{"formula": "AlB2-type zirconium diboride", "sg": "P6/mmm", "case": "-3.6% biaxial strain parallel to (0001)", "xc": "PET-MAD-S 1.6 (machine-learned potential)", "strain-induced change in total energy [meV/atom]": 33.46, "avg. in-plane stress (+ = tension) [GPa]": -15.89}
{"formula": "zirconium molybdenum phosphide (ZrMoP₂)", "sg": "Imm2", "case": "ε = +1.5% along [001], all other strain components zero", "xc": "PET-OMAD-S (machine-learned potential)", "strain-induced change in total energy [meV/atom]": 2.659, "uniaxial stress (tension positive) [GPa]": 3.486}
{"formula": "Sn2GeSi3N8", "sg": "Pm", "case": "-1% biaxial strain in the (001) plane", "xc": "MACE-MPA-0 (machine-learned potential)", "strain-induced change in total energy [meV/atom]": 1.737, "avg. in-plane stress (+ = tension) [GPa]": -2.156}
{"formula": "AgIn", "sg": "P-6m2", "case": "+2% biaxial strain in the (11-20) plane, other dimensions held", "xc": "DFT-PBE", "remark": "doubtful", "strain-induced change in total energy [meV/atom]": 6.372}
{"formula": "Ca₃PSb", "sg": "Pmm2", "case": "-0.75% biaxial strain parallel to (010)", "xc": "DFT-PBEsol", "strain-induced change in total energy [meV/atom]": 0.661, "avg. in-plane stress (+ = tension) [GPa]": -0.375}
{"formula": "Cu₃AsS₄", "sg": "Pmn2₁", "case": "+1.6% (001) biaxial strain, out-of-plane dimension fixed", "xc": "DFT-PBE", "strain-induced change in total energy [meV/atom]": 4.583, "avg. in-plane stress (+ = tension) [GPa]": 2.531}
{"formula": "intermetallic TiWRh₂", "sg": "P4/mmm", "case": "+1.6% (001) biaxial strain, out-of-plane dimension fixed", "xc": "DFT-PBEsol", "remark": "doubtful", "strain-induced change in total energy [meV/atom]": 12.24}
{"formula": "SrPdGa3", "sg": "Cmcm", "case": "+1% uniaxial strain along [100]", "xc": "SevenNet-l3i5 (machine-learned potential)", "remark": "doubtful: it relaxed to a cell whose proportions differ from the given one's by over 8%", "strain-induced change in total energy [meV/atom]": 0.185, "uniaxial stress (tension positive) [GPa]": 0.287}
{"formula": "hafnium niobium nitride (Hf₂NbN₃)", "sg": "P3̄m1", "case": "+4.5% strain applied along the [0001] axis", "xc": "PET-OMAD-S (machine-learned potential)", "strain-induced change in total energy [meV/atom]": 17.69, "uniaxial stress (tension positive) [GPa]": 9.811}
{"formula": "antimony sulfide", "sg": "C2/m", "case": "-3% biaxial strain parallel to (001)", "xc": "r2SCAN+D3(BJ)", "strain-induced change in total energy [meV/atom]": 9.383, "avg. in-plane stress (+ = tension) [GPa]": -1.878}
{"formula": "yttrium lead tantalum oxide (YPb₂TaO₆)", "sg": "Amm2", "case": "+3% strain applied along the [010] axis", "xc": "PET-OMAD-S (machine-learned potential)", "strain-induced change in total energy [meV/atom]": 4.899, "uniaxial stress (tension positive) [GPa]": 3.366}
{"formula": "Mo5Ag", "sg": "P2/m", "case": "+2% uniaxial strain along [001]", "xc": "MACE-MPA-0 (machine-learned potential)", "strain-induced change in total energy [meV/atom]": 3.613, "uniaxial stress (tension positive) [GPa]": 3.594}
{"formula": "Sn₂GeSiO₈", "sg": "Cmmm", "case": "ε = +2.4% along [001], all other strain components zero", "xc": "rigid-ion Morse (force field)", "strain-induced change in total energy [meV/atom]": 8.115, "uniaxial stress (tension positive) [GPa]": 10.19}
{"formula": "MnP-type nickel monosilicide", "sg": "Pnma", "case": "-1% strain applied along the [001] axis", "xc": "PET-OMat-S (machine-learned potential)", "strain-induced change in total energy [meV/atom]": 0.250, "uniaxial stress (tension positive) [GPa]": -0.703}
{"formula": "SiC", "sg": "P3m1", "case": "-1.2% biaxial strain in the (10-10) plane", "xc": "PET-MAD-S 1.6 (machine-learned potential)", "strain-induced change in total energy [meV/atom]": 4.972, "avg. in-plane stress (+ = tension) [GPa]": -6.412}
{"formula": "lanthanum yttrium lutetium oxide (La₂YLuO₆)", "sg": "Pm", "case": "-3% strain applied along the [100] axis", "xc": "DFT-PBE", "strain-induced change in total energy [meV/atom]": 4.598, "uniaxial stress (tension positive) [GPa]": -3.159}
{"formula": "Ce2ZrO6", "sg": "P-3m1", "case": "-0.8% biaxial strain in the (0001) plane", "xc": "CHGNet 0.3.0+D3(BJ) (machine-learned potential)", "strain-induced change in total energy [meV/atom]": 1.215, "avg. in-plane stress (+ = tension) [GPa]": -1.986}
{"formula": "yttrium scandate", "sg": "P6₃/mmc", "case": "+1.6% strain applied along the [11̄00] axis", "xc": "MACE-MPA-0 (machine-learned potential)", "strain-induced change in total energy [meV/atom]": 1.659, "uniaxial stress (tension positive) [GPa]": 2.429}
{"formula": "sodium lithium zinc sulfide (Na₃LiZn₂S₄)", "sg": "Imm2", "case": "+2.4% strain applied along the [100] axis", "xc": "DFT-PBE", "strain-induced change in total energy [meV/atom]": 2.673, "uniaxial stress (tension positive) [GPa]": 1.731}
{"formula": "ordered PbS₀.₅Se₀.₅", "sg": "P4/nmm", "case": "+0.75% biaxial strain parallel to (001)", "xc": "DFT-PBEsol", "strain-induced change in total energy [meV/atom]": 1.370, "avg. in-plane stress (+ = tension) [GPa]": 1.110}
{"formula": "zirconium tantalum carbide (Zr₄TaC₅)", "sg": "I4/mmm", "case": "+0.8% strain applied along the [100] axis", "xc": "SevenNet-0 (machine-learned potential)", "strain-induced change in total energy [meV/atom]": 0.838, "uniaxial stress (tension positive) [GPa]": 2.646}
{"formula": "lead tin oxide (PbSnO₂)", "sg": "P4mm", "case": "+0.5% strain applied along the [110] axis", "xc": "rev-vdW-DF2", "strain-induced change in total energy [meV/atom]": 0.167, "uniaxial stress (tension positive) [GPa]": 0.678}
{"formula": "strontium lead zirconium oxide (SrPbZr₂O₆)", "sg": "I4̄2m", "case": "+3% biaxial strain parallel to (001)", "xc": "MACE-MPA-0 (machine-learned potential)", "strain-induced change in total energy [meV/atom]": 20.17, "avg. in-plane stress (+ = tension) [GPa]": 7.122}
{"formula": "tetragonal BaTiO3", "sg": "P4mm", "case": "-0.8% biaxial strain in the (110) plane", "xc": "DFT (r2SCAN)", "strain-induced change in total energy [meV/atom]": 1.822, "avg. in-plane stress (+ = tension) [GPa]": -2.401}
{"formula": "WMo₃SeTe₇", "sg": "Pm", "case": "+1.6% biaxial strain parallel to (001)", "xc": "rev-vdW-DF2", "remark": "doubtful", "strain-induced change in total energy [meV/atom]": 5.288}
{"formula": "scandium aluminate", "sg": "R32", "case": "-1.2% strain applied along the [0001] axis", "xc": "PET-OMat-S (machine-learned potential)", "strain-induced change in total energy [meV/atom]": 0.997, "uniaxial stress (tension positive) [GPa]": -2.447}
{"formula": "ilmenite magnesium metastannate", "case": "-0.75% strain applied along the [0001] axis", "xc": "SevenNet-0 (machine-learned potential)", "strain-induced change in total energy [meV/atom]": 0.338, "uniaxial stress (tension positive) [GPa]": -1.217}
{"formula": "calcite-type ferrous carbonate", "case": "sheared by +2.25% between the [11̄00] and [0001] axes", "xc": "MACE-MPA-0 (machine-learned potential)", "strain-induced change in total energy [meV/atom]": 0.387, "shear stress [GPa]": 0.547}
{"formula": "potassium barium titanium oxide (KBaTi₂O₆)", "sg": "P4/mmm", "case": "+0.8% biaxial strain parallel to (001)", "xc": "SevenNet-0 (machine-learned potential)", "strain-induced change in total energy [meV/atom]": 1.284, "avg. in-plane stress (+ = tension) [GPa]": 1.964}
{"formula": "Fe3GaBi", "sg": "R-3m", "case": "-0.8% biaxial strain in the (0001) plane", "xc": "PET-OMat-S (machine-learned potential)", "strain-induced change in total energy [meV/atom]": 1.217, "avg. in-plane stress (+ = tension) [GPa]": -1.612}
{"formula": "InGaPAs", "sg": "P3m1", "case": "-1.6% biaxial strain parallel to (0001)", "xc": "MACE-MPA-0 (machine-learned potential)", "strain-induced change in total energy [meV/atom]": 5.108, "avg. in-plane stress (+ = tension) [GPa]": -2.065}
{"formula": "La₂OSe₂", "sg": "P2₁/c", "case": "+1.6% (001) biaxial strain, out-of-plane dimension fixed", "xc": "DFT-PBEsol", "strain-induced change in total energy [meV/atom]": 6.036, "avg. in-plane stress (+ = tension) [GPa]": 2.531}